DFT results

Compound, Case, Theory, Remark, Result
amorphous InGaZnO_x (In/Ga/Zn molar ratio 1/1/2), "melt-quench model no. 7, without defects", HSE06 ΔSCF on r2SCAN geometries, such values missed their lab check; a learned potential made the glass, change in the mean binding-energy difference O 1s less In 3d (relative to crystalline In2O3) 0.11 eV; change in the mean binding-energy difference O 1s less Ga 2p (relative to crystalline β-Ga2O3) -0.31 eV; change in the mean binding-energy difference O 1s less Zn 2p (relative to crystalline ZnO) -0.30 eV
amorphous In-Ga oxide (In:Ga = 1:1), defect-free, LAK ΔSCF on r2SCAN geometries, such values missed their lab check; a learned potential made the glass, "change in the mean binding-energy difference O 1s less In 3d (relative to crystalline In2O3, highest of 8 quenched samples) 0.17 eV; scatter (1σ) of the change in the mean binding-energy difference O 1s less In 3d (over 8 quenched samples) 0.06 eV"